Within revPBE, Hf₃SiO₈ [Immm] is found to have a formation energy of -3.0 eV per atom.
Within DFT (LDA), Pb4Se3Te [P4mm] (remark: doubtful: it includes the strain energy of another functional's geometry) is found to have a formation energy of -0.4 eV per atom.
MoSi₂C₃ [P3m1] was studied in SevenNet-0 (machine-learned potential), where its formation energy equals 0.0 eV per atom.
Within SevenNet-0 (machine-learned potential), HfNbO₄ [I4₁/amd] is found to have a formation energy of -2.9 eV per atom.
MgPbO₂ [Amm2] was studied in PBE+D3(BJ), where its formation energy equals -1.6 eV per atom.
BaHg₃ [Pm3̄m] was studied in PET-OMAD-S (machine-learned potential), where its formation energy equals -0.4 eV per atom.
Within PET-OMAD-S (machine-learned potential), ordered W₀.₂₅Mo₀.₇₅N [P2/m] is found to have a formation energy of -0.6 eV per atom.
Within r2SCAN+rVV10, VNbCN [Pmm2] (remark: doubtful: it includes the strain energy of another functional's geometry) is found to have a formation energy of -0.9 eV per atom.
Within AM05, AgZr₂ [Fd3̄m] (remark: doubtful: it includes the strain energy of another functional's geometry) is found to have a formation energy of 0.0 eV per atom.
Within DFT-r2SCAN, Ti₃NbCo₈ [R3m] (remark: doubtful: it includes the strain energy of another functional's geometry) is found to have a formation energy of -0.1 eV per atom.
Within r2SCAN+rVV10, ordered NbW₀.₅Mo₀.₅S₄ [Cm] (remark: doubtful: it includes the strain energy of another functional's geometry) is found to have a formation energy of -1.1 eV per atom.
Within DFT-r2SCAN, ordered Hf₁.₅Ti₁.₅N₂ [R32] is found to have a formation energy of -1.6 eV per atom.
Bi₂SbS₃ [P3̄m1] was studied in PET-OMat-S (machine-learned potential), where its formation energy equals 0.0 eV per atom.
NbWMoC₃ [P6̄m2] (P-6m2 order with 0% unlike pairs) was studied in PET-OMat-S (machine-learned potential), where its formation energy equals -0.2 eV per atom.
Within DFT-PBE, ordered Sn₀.₅Si₀.₅Se₂ [F4̄3m] is found to have a formation energy of 0.2 eV per atom.
ordered W₀.₅Mo₀.₅Se₁.₇₅Te₀.₂₅ [P3m1] was studied in PBE+D3(BJ), where its formation energy equals -0.6 eV per atom.
Rb₃Mn₂VO₈ [P3̄m1] was studied in PBE+U, where its formation energy equals -1.8 eV per atom.
Within PET-MAD-S 1.6+D3(BJ) (machine-learned potential), ordered Ta₀.₅Nb₀.₅P [Imm2] is found to have a formation energy of -1.1 eV per atom.
Within DFT-PBE, In3Na5O4 [I4/mmm] is found to have a formation energy of -0.9 eV per atom.
Within TPSS, RuCuTi2 [P4/mmm] (remark: doubtful: it includes the strain energy of another functional's geometry) is found to have a formation energy of -0.4 eV per atom.
Within PW91, SiGe [I-4m2] is found to have a formation energy of 0.0 eV per atom.
ordered Sr₀.₅Ca₀.₅Mg₂Bi₂ [P2/m] was studied in SevenNet-l3i5 (machine-learned potential), where its formation energy equals -0.5 eV per atom.
ordered CsSnCl₂.₅Br₀.₅ [Cmmm] was studied in PET-OMAD-S (machine-learned potential), where its formation energy equals -1.5 eV per atom.
Within MACE-MPA-0 (machine-learned potential), ScNO₄ [I4₁/amd] is found to have a formation energy of -1.4 eV per atom.
Within PBE+U, Be6GdAu3Al [R-3c] is found to have a formation energy of -0.1 eV per atom.
AlSb [Pa-3] was studied in DFT-PBEsol, where its formation energy equals 0.0 eV per atom. In the lab, AlSb (zincblende, F-43m) shows a formation enthalpy of -50.2 kJ/mol (300 K).
In₂B₂PAs₃ [Pmm2] was studied in DFT-PBEsol, where its formation energy equals 0.2 eV per atom.
Within MACE-MPA-0 (machine-learned potential), CaMn₂SbBi [P3m1] is found to have a formation energy of -0.1 eV per atom.
ordered In₀.₅Ga₀.₅As [P3m1] was studied in PBE+D3 (remark: doubtful: it includes the strain energy of another functional's geometry), where its formation energy equals -0.3 eV per atom.
Within PET-MAD-S 1.6 (machine-learned potential), ordered Sc₁.₅Al₀.₅YN₃ [P3m1] is found to have a formation energy of -1.8 eV per atom.
Within DFT-PBE, ZnAl₆SnN₈ [Pm] is found to have a formation energy of -1.0 eV per atom.
germanium selenide (GeSe) [P6₃mc] was studied in SCAN (remark: doubtful: it includes the strain energy of another functional's geometry), where its formation energy equals 0.0 eV per atom. In experiments on GeSe (Pnma), the formation enthalpy is -50.3 kJ/mol, or -0.26066 eV/atom (298.15 K).